{"formula": "Ag₄Al₃GaO₄Se₄", "sg": "R3m, no. 160", "xc": "SevenNet-0 (machine-learned potential)", "remark": "doubtful: it includes the strain energy of another functional's geometry", "alloy formation enthalpy from the R3m parent compounds AgAlOSe and AgGaOSe [meV per atom]": -5.145}